Calculated properties

Formula & Symmetry & System & expt. & Functional & Remark & Formation energy from the elements [eV atom⁻¹] \\
\hline
cubic perovskite SrFeO$_3$ & - & ferromagnetic configuration & - & PW91 & doubtful: it includes the strain energy of another functional's geometry & -2.0 \\
MgGeFe$_4$O$_8$ & F$\bar{4}$3m, #216 & ferromagnetic configuration & - & WC & doubtful: it includes the strain energy of another functional's geometry & -1.5 \\
GaAlSe$_3$ & Cm, #8 & - & - & WC & doubtful: it includes the strain energy of another functional's geometry & -0.6 \\
Hf$_2$TiCrN$_4$ & P2/m, #10 & - & - & SCAN & doubtful: it includes the strain energy of another functional's geometry & -1.6 \\
low-temperature 4H-SrMnO$_3$ & - & - & - & GGA-PBEsol & not the ground state & -2.4 \\
YPd$_3$Ge & P4mm, #99 & - & - & r²SCAN & - & -0.8 \\
stishovite (SiO$_2$) & P4$_2$/mnm, #136 & - & formation enthalpy -874.4 kJ/mol (stishovite, 298 K) & GGA-PBE & - & -2.6 \\
Ni$_3$RhAl$_4$ & Im$\bar{3}$m, #229 & - & - & PET-OMat-S (machine-learned potential) & - & -0.7 \\
TlIn$_2$P$_3$ & P3m1, #156 & - & - & GGA-PBEsol & - & -0.1 \\
Mo$_2$ZrVSe$_8$ & P$\bar{3}$m1, #164 & - & - & PBE+rVV10L & doubtful: it includes the strain energy of another functional's geometry & -0.7 \\
AlTi$_2$VO$_8$ & I$\bar{4}$, #82 & - & - & r²SCAN & doubtful: it includes the strain energy of another functional's geometry & -3.0 \\
HfC & P6$_3$/mmc, #194 & - & HfC (Fm-3m): formation enthalpy -52.3 kcal/mol (298 K) & PET-OMAD-S (machine-learned potential) & - & -0.7 \\
CdSn$_2$O$_5$ & Cmcm, #63 & - & - & MACE-MPA-0 (machine-learned potential) & - & -1.6 \\
trigonal ordered In0.25Ga0.25Al0.5N & P3m1, no. 156 & - & - & MACE-MPA-0 (machine-learned potential) & - & -0.8 \\
HfNiGeSi & Pm, #6 & - & - & optB88-vdW & doubtful: it includes the strain energy of another functional's geometry & -0.3 \\
ordered MgBr$_{1.5}$I$_{0.5}$ & P$\bar{6}$m2, #187 & - & - & PET-MAD-S 1.6 (machine-learned potential) & - & -1.5 \\